First-principles data

Q: What does r2SCAN give for Sc2NiPt3Ga2 (space group P3m1)?
A: The small-sphere absorption in water over the 400–700 nm range is 17 μm²/μm³ and the small-sphere absorption in water over the 700–1350 nm range is 6.1 μm²/μm³.

Q: What does r2SCAN give for Mg4NiAu2 (space group R-3m)?
A: The small-sphere absorption in water over the 400–700 nm range is 16 μm²/μm³ and the small-sphere absorption in water over the 700–1350 nm range is 3.7 μm²/μm³.

Q: What does r2SCAN give for LaRuGe2 (space group Pnma)?
A: The small-sphere absorption in water over the 400–700 nm range is 16 μm²/μm³ and the small-sphere absorption in water over the 700–1350 nm range is 5.3 μm²/μm³.

Q: What does r2SCAN give for Nb3NiRu2 (space group Cmmm)?
A: The small-sphere absorption in water over the 400–700 nm range is 8.3 μm²/μm³ and the small-sphere absorption in water over the 700–1350 nm range is 3.5 μm²/μm³.

Task: estimate the r2SCAN result for TaAg2Au8 (space group Immm).
Answer: small-sphere absorption in water over the 400–700 nm range 14 μm²/μm³ and small-sphere absorption in water over the 700–1350 nm range 3.8 μm²/μm³

Q: What does r2SCAN give for Zr2V3Ru (space group R-3m)?
A: The small-sphere absorption in water over the 400–700 nm range is 11 μm²/μm³ and the small-sphere absorption in water over the 700–1350 nm range is 2.8 μm²/μm³.

Q: What does r2SCAN give for Y2Pt4ZnGe3 (space group P-4m2)?
A: The small-sphere absorption in water over the 400–700 nm range is 22 μm²/μm³ and the small-sphere absorption in water over the 700–1350 nm range is 7.1 μm²/μm³.

Q: What does r2SCAN give for Cu2Ag3Zn4 (space group C2/m)?
A: The small-sphere absorption in water over the 400–700 nm range is 23 μm²/μm³ and the small-sphere absorption in water over the 700–1350 nm range is 1.1 μm²/μm³.

Q: What does r2SCAN give for Nb2VRh (space group P42/mmc)?
A: The small-sphere absorption in water over the 400–700 nm range is 9.9 μm²/μm³ and the small-sphere absorption in water over the 700–1350 nm range is 2.6 μm²/μm³.

Q: What does r2SCAN give for Ni2MnIn (space group Fm-3m)?
A: The small-sphere absorption in water over the 400–700 nm range is 21 μm²/μm³ and the small-sphere absorption in water over the 700–1350 nm range is 8.4 μm²/μm³.

Q: What does r2SCAN give for YSn3 (space group Cmcm)?
A: The small-sphere absorption in water over the 400–700 nm range is 15 μm²/μm³ and the small-sphere absorption in water over the 700–1350 nm range is 3.2 μm²/μm³.

Task: estimate the r2SCAN result for VW4Cr3 (space group P4/mmm).
Answer: small-sphere absorption in water over the 400–700 nm range 8.9 μm²/μm³ and small-sphere absorption in water over the 700–1350 nm range 3.9 μm²/μm³

Task: estimate the r2SCAN result for MgIrSn3 (space group C2/m).
Answer: small-sphere absorption in water over the 400–700 nm range 12 μm²/μm³ and small-sphere absorption in water over the 700–1350 nm range 4.8 μm²/μm³

Q: What does r2SCAN give for SrRuIrP2 (space group I-4m2)?
A: The small-sphere absorption in water over the 400–700 nm range is 16 μm²/μm³ and the small-sphere absorption in water over the 700–1350 nm range is 5.7 μm²/μm³.

Q: What does r2SCAN give for NbPd6Te (space group P4/mmm)?
A: The small-sphere absorption in water over the 400–700 nm range is 11 μm²/μm³ and the small-sphere absorption in water over the 700–1350 nm range is 3.9 μm²/μm³.

Task: estimate the r2SCAN result for Sc3Ni4P4 (space group Immm).
Answer: small-sphere absorption in water over the 400–700 nm range 14 μm²/μm³ and small-sphere absorption in water over the 700–1350 nm range 4.8 μm²/μm³

Task: estimate the r2SCAN result for ScPdAuSn (space group F-43m).
Answer: small-sphere absorption in water over the 400–700 nm range 22 μm²/μm³ and small-sphere absorption in water over the 700–1350 nm range 3.7 μm²/μm³

Q: What does r2SCAN give for MgNi2Sn2 (space group Pmmn)?
A: The small-sphere absorption in water over the 400–700 nm range is 18 μm²/μm³ and the small-sphere absorption in water over the 700–1350 nm range is 5.7 μm²/μm³.

Task: estimate the r2SCAN result for V6MnFe (space group P4/mmm).
Answer: small-sphere absorption in water over the 400–700 nm range 9.5 μm²/μm³ and small-sphere absorption in water over the 700–1350 nm range 3.9 μm²/μm³

Q: What does r2SCAN give for CaScSe2 (space group P4/nmm)?
A: The small-sphere absorption in water over the 400–700 nm range is 7.0 μm²/μm³ and the small-sphere absorption in water over the 700–1350 nm range is 27 μm²/μm³.

Q: What does r2SCAN give for V5Mo4Cr (space group P4/mmm)?
A: The small-sphere absorption in water over the 400–700 nm range is 9.7 μm²/μm³ and the small-sphere absorption in water over the 700–1350 nm range is 4.2 μm²/μm³.

Task: estimate the r2SCAN+rVV10 result for Sn4SbTe5 (space group I4/m).
Answer: small-sphere absorption in water over the 400–700 nm range 8.8 μm²/μm³ and small-sphere absorption in water over the 700–1350 nm range 2.0 μm²/μm³

Q: What does r2SCAN give for Cu4As (space group I4/m)?
A: The small-sphere absorption in water over the 400–700 nm range is 16 μm²/μm³ and the small-sphere absorption in water over the 700–1350 nm range is 4.1 μm²/μm³.

Task: estimate the r2SCAN result for LaAuSn (space group P6_3/mmc).
Answer: small-sphere absorption in water over the 400–700 nm range 18 μm²/μm³ and small-sphere absorption in water over the 700–1350 nm range 5.5 μm²/μm³